DFT results

compound	system	theory	remark	result
one Mg atom on a free-standing h-BN monolayer with a four-atom vacancy (one N atom plus its three nearest neighbors removed)	adsorption site, 68-atom periodic sheet	HSE06+rVV10 on r²SCAN+rVV10 geometries	-	highest occupied molecular orbital (HOMO) energy with respect to the vacuum on the atom's side of the sheet -6.38 eV; E$_{LUMO}$ vs. vacuum level on the side with the atom -5.41 eV
SiMe3(OMe) adsorbed on α-cristobalite SiO2(101) with 2.4 OSiMe3 and 2.4 OH per nm²	molecularly adsorbed at 0.61 per nm²	RPA@PBEsol//r²SCAN+rVV10	not checked against measurements; distant slab atoms move, so it may depend on the cell's size; one of several forms of this termination	adsorption energy, negative when adsorption is favourable -0.37 eV
adsorbed CH$_{3}$CH$_{2}$CH$_{2}$ on Rh(211)	-	r²SCAN+rVV10//rev-vdW-DF2	the same calculation in rev-vdW-DF2 missed its lab check; the slab's lower magnetic state isn't used	ΔE$_{f}$ [CH$_{4}$(g)/H$_{2}$(g) reference] 1.13 eV
clean α-Al$_{2}$O$_{3}$(0001) surface	surface Al atom (bonded to 3 O, and to N of the adsorbate; 0.3 Å above the adsorbate-free surface's top heavy atom; one of 2 alike) beside intact adsorbed SiMe2(NMe2)2, adsorbed at a surface density of 0.73 × 10¹⁴ per cm²	PBEsol ΔSCF on r²SCAN+rVV10 geometries	its lab check passed, but had no case like this; its calibration, in a metal, may not carry over; at best metastable, as a reacted form is lower	Al 2p3/2 core-level binding energy (CLBE, from the surface's pre-adsorption vacuum level, aligned to one measured peak) 78.19 eV
O-covered Cu(111) at a coverage of 6.1 O atoms/nm², starting from the clean surface	in-plane supercell area: 0.66 nm2	r²SCAN+rVV10	-	mean net atomic charge (Bader) before modification, surface Cu that gains 1 added O neighbors -0.03 e; mean net atomic charge (Bader) after modification, surface Cu with 1 added O neighbours 0.31 e; avg. Cu-Cu back bond length, surface before modification, intact bonds, surface Cu with 1 added O 2.513 Å; mean Cu–Cu back-bond length after modification, intact back bonds of surface Cu bonded to 1 added O 2.519 Å
In-doped 3C-SiC (F-43m, 4.5×10²⁰ cm⁻³, 0.926% of C sites substituted)	neutral dopants arranged periodically, fixed undoped r2SCAN cell, without spin-orbit interaction	LAK on r²SCAN geometries	not checked against measurements	calculated mean energy of the majority-spin in-gap impurity band above the valence band maximum 1.31 eV; calculated minimum energy E$_{min}$ of the impurity-derived majority-spin gap states (vs. VBM) 1.26 eV; calculated E$_{top}$ − E$_{VBM}$ of the majority-spin in-gap impurity band 1.37 eV; electron occupancy of the in-gap impurity band in the majority-spin channel 100 %; degree of localisation on In of the majority-spin impurity band in the gap 31 %; weight of the majority-spin in-gap impurity band on the neighbors of In 25 %
MoCl$_{5}$ on (2×1) Si$_{0.5}$Ge$_{0.5}$(100) with the dimer dangling bonds saturated by hydrogen, one H per dimer atom	molecularly adsorbed at 0.82 per nm²	r²SCAN+rVV10	not checked against measurements; one random arrangement of the alloy; a bond of the surface opens	adsorption energy, negative when adsorption is favourable -0.85 eV
bare TiN(100)	MoOF4 adsorbed on a full inhibitor layer of butanethiol (bound by BuSH → C4H9S* + ½ H2; 5.6 per nm²), 1.78 nm² cell, gas at 10 Pa	transition-state theory on rev-vdW-DF2//r²SCAN+rVV10	not checked against measurements; its electronic state is in doubt; the adsorbed precursor is ionized, so this holds only at about one per cell; the reference layer relaxed to a lower form; with estimated vibrations	log10 of the equilibrium fractional coverage by the intact molecule at 400 °C, ignoring reactions -8.5
gas-phase dissociation GeH2(NMe3) → GeH(NMe3) + H	-	B2GP-PLYP-D3(BJ)//ωB97X-D3(BJ)	not checked against measurements	energy required to break the bond at T = 0 K 2.95 eV
a-HfO$_{2}$ slab with 6.7 surface OH per nm²	reaction C5H13O3Si* + H2O → C5H14O3Si + OH* at a full inhibitor layer of trimethoxy(propyl)silane (bound by Si(nPr)(OMe)3 + H* → SiC5H13O2* + CH4O; 2.5 per nm²), surface cell area 1.19 nm², p = 10 Pa	transition-state theory on HSE06-D3(BJ)//r²SCAN+rVV10	r2SCAN+rVV10 missed its lab check on layers' densities and losses; one patch of a glass that a learned potential made; the loss may only thin the layer	log₁₀ of the net reaction rate per surface site (s⁻¹) at 150 °C, side reactions ignored -2.9; log₁₀ of the net reaction rate per surface site (s⁻¹) at 250 °C, side reactions ignored -2.3; log₁₀ of the net reaction rate per surface site (s⁻¹) at 350 °C, side reactions ignored -1.9; log₁₀ of the net reaction rate per surface site (s⁻¹) at 450 °C, side reactions ignored -1.5
tetragonal PbTiO$_{3}$ with Al replacing Ti at the 180° domain wall on (100)	epitaxially strained to SrTiO$_{3}$ (a and b fixed), charge state q = -1, defect at fractional coordinates (0.5, 0.5, 0.5) of the non-polar parent cell, one defect per 65 Å² of wall	r²SCAN+rVV10	-	shortest bond length of Al at its most favourable position at the domain wall 1.86 Å; Bader charge of Al at its most stable site at the domain wall 2.59 e; shortest bond length of Al in the energetically favored domain 1.81 Å; QTAIM (Bader) net charge of Al in its favored domain 2.59 e
oxygen vacancy near the a-SiO$_{2}$/a-InGaZnO$_{4}$ interface	5.9 Å into the amorphous SiO2 from interface 2, total charge 0, reaction: Si-Si + HF → Si-F + H-Si	RPBE	one path at one site in one model; may include a change elsewhere in the stack; not checked against measurements	energy of the transition state with respect to the neutral site plus free HF 1.85 eV; relative energy of the final state (zero: separated neutral site and HF gas molecule) 0.23 eV